Within r²SCAN+rVV10, zirconium(IV) sulfide (ZrS2) (P63/mmc) is found to have a calculated layer band gap of 1.52 eV and a calculated layer least direct gap of 2.02 eV. Within hybrid DFT (HSE06), Ce on Zr's site in monoclinic ZrO2 (P21/c) (remark: further charges may be stable) is found to have a zero phonon line (hole capture at charge -1) of 3.53 eV, a relaxation energy (hole capture at charge -1) of 0.99 eV, a mean phonon energy (hole capture at charge -1) of 76 meV, a lower bound on the Huang Rhys factor (hole capture at charge -1) of 13.0, a classical barrier to nonradiative capture (hole capture at charge -1) of 1.62 eV and an emission peak if radiative (hole capture at charge -1) of 2.54 eV.